PBEsol run on Cr4NiGaS8 in F-43m finished: C44 = 14.65 GPa, largest local spin magnetic moment μ_spin = 2.584 μ_B, ν (Hill average) = 0.402, polycrystalline longitudinal elastic wave velocity v_l = 5.358 km/s, isotropic aggregate V_S = 2.172 km/s, elastic Debye temperature θ_D = 288.2 K
PET-OMat-S (machine-learned potential) run on Hf2PdSi2 in Immm, at 4.5 GPa finished: softest optical mode frequency at q = 0 (negative if unstable) = 96.44 1/cm
HSE06 run on Sr2Mg3AsP7 in Cm (remark: doubtful: it includes the strain energy of another functional's geometry) finished: ΔH_mix relative to Sr5AsP7 (Cm) and Mg5AsP7 (Cm) = 19.24 meV atom⁻¹
HSE12s run on AgCu7 in P4/mmm finished: density of states within about 0.2 eV of the Fermi energy = 0.225 states/eV per atom
SG4 run on VWSi2C4 in P3m1 finished: density of states within about 0.2 eV of the Fermi energy = 0.310 states/eV per atom
HSE06 run on Li2MgBr4 in Cmmm, +0.75% shear strain between [100] and [001] finished: average distance from each atom to its closest neighbor = 2.688 Å, minimum first-shell distance around Li = 2.741 Å, longest Li bond length in the first coordination shell = 2.765 Å
PBEsol run on Co2Ir in P-6m2 (remark: not the ground state) finished: softest optical mode frequency at q = 0 (negative if unstable) = 64.08 1/cm
HSE03 run on TiAl5 in Amm2 finished: volume = 16 A^3/atom
PET-OMat-S (machine-learned potential) run on Ru3Si in Fm-3m finished: volume = 14 A^3/atom
HSE06@PBE run on GaAl3Sb4 in P-4m2 finished: calculated bandgap = 1.4 eV
r2SCAN+D3(BJ) run on zirconium(IV) telluride (ZrTe2) in R-3m, uniaxial strain ∥ [11-20]: +2.4%, transverse dimensions constant (remark: without LO-TO splitting) finished: maximum zone-center phonon frequency (no LO-TO splitting) = 210 1/cm
rVV10 run on WV2S5Te in Cm finished: density of states within about 0.2 eV of the Fermi energy = 0.540 states/eV per atom, spin polarization around the Fermi energy = 11.81 %, largest local spin magnetic moment μ_spin = 0.619 μ_B
r2SCAN run on Nb3Mo5 in Amm2 finished: formation energy = -0.1 eV per atom
PBEsol run on TaNbMoPd in F-43m finished: elastic Debye temperature θ_D = 285.9 K
HSE06 run on ScTiAuGa in P4mm finished: calculated bandgap = 0.0 eV
PBEsol run on LaZnSn2 in P4/nmm, on the lattice of YZnSn2 (remark: without LO-TO splitting) finished: maximum zone-center phonon frequency (no LO-TO splitting) = 201 1/cm
PBEsol+D3(BJ) run on AgHgSbO4 in I-4 finished: density of states within about 0.2 eV of the Fermi energy = 0.158 states/eV per atom
r2SCAN run on Ti2TaMoNb2C6 in C2, -1.5% (001) biaxial strain, out-of-plane dimension fixed finished: calculated bandgap = 0.0 eV
LDA run on Ag3CuS2 in R-3m (remark: without LO-TO splitting) finished: maximum zone-center phonon frequency (no LO-TO splitting) = 458 1/cm
PET-MAD-S 1.6 (machine-learned potential) run on Mg3Pt3Ge in R-3m finished: C44 = 23.41 GPa, ν (Hill average) = 0.404, polycrystalline longitudinal elastic wave velocity v_l = 3.712 km/s, isotropic aggregate V_S = 1.493 km/s, elastic Debye temperature θ_D = 195.5 K
r2SCAN run on Y2Pd2CdHgGe4 in C222 finished: calculated bandgap = 0.0 eV
rev-vdW-DF2 run on InGa3AlP5 in R3m finished: volume = 22 A^3/atom
PBEsol run on Zn2PBr in I-42d, -1.5% uniaxial strain parallel to [001] finished: static ε_r = 13
r2SCAN run on CdZnTe2 in P3m1 (remark: without LO-TO splitting) finished: maximum zone-center phonon frequency (no LO-TO splitting) = 189 1/cm
r2SCAN+D3(BJ) run on Ga3Al2P2Sb3 in R3m finished: formation energy = -0.3 eV per atom
r2SCAN+SOC run on LuZrZnCd in I4/mmm finished: volume = 21 A^3/atom
PET-OMat-S (machine-learned potential) run on Zn2CdHgS3Se in Amm2, +0.75% (100) biaxial strain finished: volume = 24 A^3/atom
PBEsol run on Li2SnS3 in Imm2 (remark: without LO-TO splitting) finished: maximum zone-center phonon frequency (no LO-TO splitting) = 395 1/cm
B3PW91 run on MgZn3S2Se2 in Fmm2, on the lattice of MgCd3S2Se2 finished: calculated bandgap = 2.5 eV
HSE12 run on GaAl4As4Sb in Imm2, at the lattice parameters of InAl4As4Sb finished: calculated E_g (direct) = 1.925 eV
PBEsol run on gallium orthoarsenate (GaAsO4) in I-4 finished: C33 = 38.93 GPa, C44 = 15.02 GPa, polycrystalline longitudinal elastic wave velocity v_l = 3.480 km/s, isotropic aggregate V_S = 2.003 km/s, elastic Debye temperature θ_D = 260.8 K
PET-OMat-S (machine-learned potential) run on CaLiAuAl in Cmc2_1 finished: compression modulus = 45 GPa